Q: What does optB88-vdW//rev-vdW-DF2 give for CH2NC* dissociation to CHNC* + H* on Ni-terminated δ-Ni2Si(100) (cell axes ordered b < a < c) (remark: not checked against measurements)?
A: The reaction energy E_rxn, non-interacting separate adsorbates is 0.60 eV.

Q: What does ωB97M-V/SMD//B3LYP-D4 give for H2PO4⁻ attack on a Si(OSiH3)2F-OSiH3 cluster representing SiO2 with Si–O bond rupture in aqueous medium (3 additional explicit H₂O, etchant at 1 mol L⁻¹, associative reaction path) (remark: this method missed its lab check)?
A: The electronic energy of the pre-reaction complex with respect to the separated reactants is -38.4 kJ/mol, the ΔE_elec of TS1 (Si-O formation) vs. separated reactants is -42.9 kJ/mol, the electronic energy change on forming the intermediate adduct from the isolated reactants is -56.8 kJ/mol, the electronic energy ΔEel of the second TS (H transfer with rupture of the Si–O bond) referenced to the infinitely separated reactants is -19.9 kJ/mol and the electronic energy of the post-reaction complex with respect to the separated reactants is -37.7 kJ/mol.